DFT results

Crystal  Space group  Case  Functional  Result
MgTe  Pm-3n  (221) surface  r²SCAN+rVV10  surface energy 0.30 J/m2
SrGa2GeSiO8  P-1  -  DFT (r2SCAN)  cell volume per atom 14.5 Å³/atom
LiAlCr4O6  C222  -  r²SCAN+U  bulk modulus K 138 GPa
BaCu3SbO5  C2/m  -  DFT (r2SCAN)  net magnetization 0.00 μB per atom
Co2GeO5  Pnnm  -  r²SCAN+U  maximum magnetic moment on an individual atom 1.75 μ_B; net magnetization 0.25 T; energy of the lowest non-ferromagnetic order relative to the ferromagnetic state 5 meV per magnetic atom
ZrWMoO7  P-1  -  r²SCAN+rVV10  density 6.82 g/cm^3; energy relative to competing phases 28 meV/atom; cohesive energy 6.72 eV/atom; DOS at the Fermi level 0.05 per eV per atom
Ta12Mn12C5  F-43m  no spin  DFT (r2SCAN)  computed band gap 0.00 eV
Co8Sn  I4/mmm  -  DFT (r2SCAN)  rigidity modulus 84 GPa; Young's modulus 219 GPa
MnCrVS3  P6_322  -  hybrid DFT (HSE06)  computed band gap 0.51 eV
Sr2Ge2Si  Fmmm  -  DFT (r2SCAN)  enthalpy of formation -0.54 eV/atom
MgTa2N4  I-42d  -  B3LYP  cell volume per atom 12.5 Å³/atom
Na2Mg(SO3)2·2H2O  P-1  -  r²SCAN+rVV10  cell volume per atom 11.1 Å³/atom
(N3S4)(NO3)  P2_1/c  -  HSE06+D3  computed band gap 2.90 eV
NiTi6N7  C2/m  (010) surface  DFT (r2SCAN)  surface energy 1.51 J/m2
SrMoO3  Imma  -  hybrid DFT (HSE06)  computed min. direct gap 0.89 eV
Ba2ZrMoO6  Cm  -  r²SCAN+U  bulk modulus K 167 GPa